Computed values

| compound | system | method | remark | surface energy per unit area (mean of both faces) [J m-2] | energy measured from that of the bulk P21/c monoclinic structure [meV per cation] | E_rel with respect to the lowest minimum located for this film [meV per cation] | vacuum level offset ΔE_vac (positive polar face minus negative polar face) [eV] |
|---|---|---|---|---|---|---|---|
| freestanding (001)-oriented Hf0.5Zr0.5O2 thin film 3 cation layers thick, cut from the ferroelectric orthorhombic Pca2_1 phase | polarization along c, alternating Hf and Zr planes, 1×2 supercell, 1 O²⁻ moved from the negative to the positive surface per 53 Å² cell | r2SCAN+rVV10 | not checked against measurements; it may have no barrier to the lower form; only metastable | 2.25 | 1276.0 | 269 | 0.75 |